Computed values

hydroxylated wurtzite ZnO(10-10), with 3.0 terminal OH, 3.0 bridging OH and 3.0 H2O per nm², band of the antisymmetric O-H stretch of hydrogen-bonded OH2 bonded to Zn (4 modes per cell), 1.3 nm² cell by DFT-PBEsol (remark: not checked against measurements; rough, from few k-points) → sum of the two in-plane components of the infrared intensity per cell 6000 km/mol
an isolated pair of neutral Mg and Kr atoms, lowest electronic state found, relative to the separate atoms by scalar-relativistic ωB97M-V (remark: not checked against measurements) → E_int at R = 1.8 Å 5.912 eV, E_int at R = 2 Å 3.249 eV, E_int at R = 2.2 Å 1.895 eV, E_int at R = 2.4 Å 1.153 eV, E_int at R = 2.6 Å 0.713 eV, E_int at R = 2.8 Å 0.435 eV
O vacancy with added 2 H near the interface of amorphous SiO₂ on amorphous InGaZnO₄ (model 2), within non-crystalline InGaZnO₄, 1.3 Å from interface no. 2 by HISS (remark: one site in one model; a lower structure may be missing; the passivant doesn't stay bonded at the defect; an unsure charge correction; not checked against measurements) → energy released on binding 2 free H atoms, for E_F = E_VBM of amorphous InGaZnO₄ 11.61 eV, binding energy of 2 H relative to free atoms (positive = bound), with the Fermi level at midgap of amorphous InGaZnO₄ 8.06 eV
Ru(0001)-p(2×2)-O (θ = 1/4, hcp sites), Cl atom (bonded to Ta, and to Ru of the surface; one of 2 alike) of intact adsorbed TaCl5, adsorbed at an areal density of 0.99/nm² by r²SCAN ΔSCF on r²SCAN+rVV10 geometries (remark: not checked against measurements) → Cl 2p3/2 binding energy plus the adsorbate-free surface's work function, minus the 2p3/2 binding energy of Cl bonded to Ta in gaseous TaCl₅ at 2.32 Å from its heavy neighbor -1.54 eV, initial-state part of the Cl 2p3/2 shift (relative to Cl bonded to Ta in gaseous TaCl5, 2.32 Å from its heavy neighbour, after adding the adsorbate-free surface's work function) 0.73 eV, final-state (screening) part of the Cl 2p3/2 shift (relative to Cl bonded to Ta in gaseous TaCl5, 2.32 Å from its heavy neighbour, after adding the adsorbate-free surface's work function) -2.27 eV
one Ti atom on a free-standing 1H-MoS₂ monolayer with a top-bottom S vacancy pair at the closest possible separation by HSE06+rVV10 on r²SCAN+rVV10 geometries (remark: not checked against measurements) → E_b for penetration through the sheet, from the landing site 3.74 eV
porous low-k organosilicate glass (SiCOH) with two methyl groups per three Si atoms (simulated as Si₂₇C₁₈O₄₅H₅₄), reaction Si-CH3 + HF → Si-F + CH4 of one molecule with one Si-CH3 bond, at one 1.84 Å bond picked for a low transition state, with the attacked Si bonded to O at 1.62, O at 1.62, O at 1.63 and C at 1.84 Å, and the leaving C to H at 1.09, H at 1.09, H at 1.10 and Si at 1.84 Å at angles of 110°, 111° and 111° to the bond by r²SCAN on r²SCAN+rVV10 geometries (remark: not checked against measurements; the glass is a bond-switching model) → initial-state energy (molecule next to the bond) referenced to the free gas and the bare glass -0.39 eV
wurtzite AlN (P63mc), C on N's site, net spin 0 μB at charge +5 and 1 μB at charge +4, in a metastable form at charge +4 by HISS (remark: it has rearranged away from the named sites; an unsure charge correction; the carrier changes its orbital on the way; such barriers missed their lab check, and real ones can be far lower) → classical hole-capture energy barrier from the crossing of the configuration-coordinate curves, initial charge +4 0.02 eV, Marcus hole-capture barrier, q = +4 0.02 eV
Mo5 cluster on Ir(111), lowest total energy among the structures sampled, no cluster-surface reaction by r²SCAN+rVV10 (remark: this method missed its lab check) → E_b/n relative to isolated adatoms (positive = attractive) 0.34 eV, energy per atom relative to the bulk metal 0.81 eV, average energy per atom needed to remove all atoms of the cluster from the surface to vacuum as free atoms 5.18 eV, splitting energy into 3-atom + 2-atom adsorbed clusters 0.89 eV
monoclinic hafnium oxide, W dopant on a Hf site, total spin moment of 0 μB in the +2 charge state and 1 μB in the +1 charge state by DD-r²SCAN (remark: the host also self-traps holes; such values missed their lab check) → PL FWHM (0 K, hole capture, initial charge +1) 0.54 eV
(2×1)-reconstructed Si₀.₅Ge₀.₅(100) with each dimer atom capped by a single H, C atom (in C5H13AlO; bonded to H, O and 2 C) of reacted AlMe2(OiPr) (inserted into a surface Ge-Si bond), adsorbed at an areal density of 0.82/nm² by HSE06 ΔSCF on r²SCAN+rVV10 geometries (remark: not checked against measurements; one random arrangement of the alloy; other products may be lower; less sure, as electrons probably drifted into a level that the hole pulls down) → carbon 1s core-electron binding energy shift (ΔCEBE) relative to C bonded to H, O and 2 C in gaseous (CH3)2AlOCH(CH3)2 -0.03 eV
amorphous TiO₂ with 4.1×10¹⁴ OH/cm², HfCl4 adsorbed on a full inhibitor layer of bis(dimethylamino)dimethylsilane (bound by SiMe2(NMe2)2 + H* → SiC4H12N* + C2H7N; 2.0 per nm²), less one molecule per cell,, 10 Pa gas pressure, 1.46 nm² cell by transition-state theory on rev-vdW-DF2//r²SCAN+rVV10 (remark: not checked against measurements; one patch of a glass that a learned potential made; with estimated vibrations) → log10 of the fractional coverage of physisorbed or chemisorbed intact molecules in equilibrium with the gas at 250 °C, not counting reactions 0.0
AlBr₃ adsorbed on hydroxylated α-cristobalite SiO₂(101) with 4.9 single Si–OH groups per nm², molecular adsorption, coverage 0.61 nm⁻² by RPBE-D3//r²SCAN+rVV10 (remark: the same calculation in r2SCAN+rVV10 missed its lab check; counts from the monomer, though the vapour can be largely dimers) → adsorption energy (negative if bound) -1.36 eV
the reaction SiHCH3* → SiCH3* + H* on Si-terminated NiSi2(111) by r²SCAN+rVV10//rev-vdW-DF2 (remark: the same calculation in rev-vdW-DF2 missed its lab check) → barrier height from the adsorbed reactant to the transition state 0.44 eV
Dy-doped rutile TiO₂ with 2 Dy replacing Ti and 1 O vacancy per 8 formula units, Imm2 symmetry, lowest in energy of the configurations tested, relaxed at zero stress by HSE06 on r²SCAN+rVV10 geometries (remark: not checked against measurements; 4f levels left out) → calculated energy band gap 4.18 eV
amorphous In-Ga-Zn oxide (In:Ga:Zn = 3:2:1), In atom (bonded to 6 O at 2.11 to 2.32 Å), defect-free, quenched sample 2 by r²SCAN with semicore states (remark: such values missed their lab check, which had only other elements; a learned potential made the glass) → QCC C_Q for In-115 235 MHz
P42/nmc tetragonal Hf₀.₅Zr₀.₅O₂, Sr on 6.25% of cation sites, compensating O vacancies on 3.12% of O sites, in-plane lattice fixed to the polar phase's (001) plane at 0% biaxial strain, most stable orientation of this phase, one Hf₁₅Zr₁₅Sr₂O₆₂ special quasirandom structure by r²SCAN+rVV10 (remark: not checked against measurements; the tetragonal cell is distorted, and is tetragonal only on average) → average ion-clamped dielectric constant ε_∞ 4.78
clean gold (111) surface, ordered monolayer of the phosphonic acid C12H27O3P (R-PO(OH)2 → RPO3* + H2, R = dodecyl), 4.58 × 10¹⁴ molecules/cm², 1 per cell by rev-vdW-DF2 (remark: this kind of calculation missed its lab check; without the herringbone reconstruction) → monolayer thickness (top atom of the uncoated surface to top atom of the molecules, excluding H) 15.1 Å
LiNbO3-type lithium tantalate, La dopant on a Ta site by G0W0 from r²SCAN + r²SCAN relaxation energies (remark: less sure for a partly filled d or f shell; an unsure finite-size correction; the host's gap is unsure; not converged with the cell's size; not checked against measurements) → charge-state transition level (+4/+2) referenced to the VBM 1.15 eV
bare (100) surface of MgO, etch step CF3I(g) → CF3 (on 2 Mg and 1 O) + I (on 2 Mg) (CF3I breaking its C-I bond), lateral cell size: 1.41 nm² by r²SCAN+rVV10 (remark: charges from the smooth valence density) → total Bader charge Q of the gas-derived atoms in the TS structure -0.45 e, Bader charge summed over all atoms from the incoming gas in the adsorbed-product configuration -0.37 e
first activated complex in the rupture of the Si-Ge bond of the SiGe model cluster SiH₃-GeH₃ by the F⁻ anion in aqueous medium, 3 further explicit waters, etchant at 1 mol/L, associative path; at this point: Si-F forms by B3LYP-D4/C-PCM → Si–Ge(leaving group) distance 2.449 Å, imaginary-mode frequency ν_i (magnitude) 115 1/cm, length of the forming Si–F bond 2.174 Å, forming bond–leaving group bond angle 180 deg
SiH4 adsorbed on bare Ta(110), coverage 0.81 per nm², reacted: split into SiH (on Ta) and 3 × H (on Ta), 3 Si-H bonds opened by r²SCAN+rVV10 (remark: this method missed its lab check) → reactive adsorption energy from the gas (negative if exothermic) -4.67 eV
NH on the (111) surface of copper by rev-vdW-DF2 (remark: this method missed its lab check) → formation energy relative to NH₃(g) and H₂(g) 0.68 eV
rutile GeO2 (P42/mnm), As on Ge's site, charge +1, no free-carrier scattering, 1e20 defects/cm³ by PBEsol (partly with r²SCAN force constants) + T-matrix and Boltzmann transport (remark: the same calculation in r2SCAN missed its lab check on dopants that give free carriers; the change in the bonds probably reaches beyond the atoms calculated) → average inverse relaxation time for phonon-defect scattering at 1.5 THz (mass term only) 0.00020 ns⁻¹, average inverse relaxation time for phonon-defect scattering at 2 THz (mass term only) 0.00066 ns⁻¹, average inverse relaxation time for phonon-defect scattering at 3 THz (mass term only) 0.0044 ns⁻¹, average inverse relaxation time for phonon-defect scattering at 4 THz (mass term only) 0.026 ns⁻¹, average inverse relaxation time for phonon-defect scattering at 6 THz (mass term only) 0.12 ns⁻¹, average inverse relaxation time for phonon-defect scattering at 8 THz (mass term only) 0.069 ns⁻¹
amorphous InGaZnO4 of low density (5.53 g/cm³), O atom (bonded to 3 In and 1 Ga; 3.91 Å from the defect) at interstitial H (charge +1; as a hydroxyl; nearest metals Zn at 2.5 Å, Ga at 2.7 Å, In at 2.8 Å, Zn at 2.9 Å and Zn at 3.0 Å) by DFT-r2SCAN (remark: such values missed their lab check; a learned potential made the glass) → ¹⁷O C_Q -1.72 MHz, electric-field-gradient (EFG) asymmetry η 0.50